DFT results

crystal	symmetry	system	functional	result
monoclinic Ga4SiO8	C2/m	interstitial Zn (Zn_{i})	the study of a defect (r²SCAN, against HSE06's band edges, with one trapped carrier's self-interaction removed)	defect formation energy E_f (EF at midgap, most favorable chemical potentials) -0.04 eV; midgap interstitial formation energy E_form relative to the elemental phase -0.34 eV
orthorhombic SrPtIn	Pnma	-	r²SCAN+rVV10	volume 24.1 A^3/atom
hexagonal AlZr3N2(10-10)	P63/mmc	-	the study of adsorption in HSE06+D4 (starting from r²SCAN's structures)	ΔE_ads(CO) at the HSE06-D4 level -1.94 eV
W3B	Cmcm	-	r²SCAN	heat of formation -0.12 eV atom⁻¹
Ag2S3	Fdd2	-	r²SCAN	D_calc 4.39 g cm⁻³; energy relative to competing phases 86 meV atom⁻¹; E_coh 2.91 eV atom⁻¹
hexagonal Y3Mg	P63/mmc	neutral Y vacancy (VY)	r²SCAN	vacancy-induced Δμ_tot 0.90 Bohr magnetons
monoclinic CdAu2GeTeSe3	Cm	-	HSE	calculated band-gap energy 0.44 eV
monoclinic IrCu47Sn16	Cm	-	r²SCAN	volume 14.1 A^3/atom
monoclinic Ca2HoTaO6	P21/c	-	r²SCAN	heat of formation -3.49 eV atom⁻¹
tetragonal Si3As4	I-42m	-	r²SCAN	D_calc 4.17 g cm⁻³; energy relative to competing phases 66 meV atom⁻¹; E_coh 3.69 eV atom⁻¹
alpha-NaVO2	-	-	r²SCAN	elongation of the equilibrium crystal habit 1; flatness of the minimum-surface-energy crystal shape 1.02; Wulff area fraction of the main facet family 93 %; ⟨γ⟩_Wulff 0.94 J m⁻²; formation energy ΔEf for a 5 nm crystallite -2.318 eV atom⁻¹; sphericity of the Wulff shape 0.83
hexagonal Zr2Si(20-21)	P-62m	-	r²SCAN	surface energy 1.98 J m⁻²